| compound | space group | case | method | remark | result |
|---|---|---|---|---|---|
| Y2Ni8GaAl | Cmmm | - | PBEsol | - | lattice parameter along the a axis 4.931 Å; lattice parameter b 8.352 Å; cell length c 7.931 Å |
| FeB-type TiSi | Pnma, orthorhombic | (010) surface plane, 7.2 Å thick film | r2SCAN | - | D(E) averaged from about 0.2 eV below to about 0.2 eV above EF 0.597 states/eV per atom |
| C3 Hf1 Ta2 | P3̄m1, trigonal | - | PBEsol | - | D(E) averaged from about 0.2 eV below to about 0.2 eV above EF 0.273 states/eV per atom |
| Ge | - | (110) surface plane, H-terminated 4.0 Å slab | PBEsol | - | E_vac − E_VBM 4.89 eV |
| In1 N2 Sc1 | P4/mmm, tetragonal | (110) surface plane, 6.8 Å thick film | LDA | doubtful: it includes the strain energy of another functional's geometry | γ_surf 1.23 J/m2 |
| Cd1 Li1 Pt1 Sn1 | F4̄3m, cubic | neutral Pt vacancy (V_Pt), 32-site supercell | r2SCAN | - | D(E) averaged from about 0.4 eV below to about 0.4 eV above EF 0.248 states/eV per atom |
| B2 N1 P1 | - | two-dimensional structure | r2SCAN | doubtful: the cell and its end members may not have kept one structure | mixing enthalpy ΔH_mix with respect to BN and BP in the same 2D structure 435.6 meV/atom |
| Ba1 O6 Sr1 Ti2 | R3m, rhombohedral | neutral Ti vacancy (V_Ti) (site 2 of 2), 30-site supercell | PBEsol | doubtful | total spin magnetic moment of the cell 4 μB; largest on-site spin moment 0.723 μB |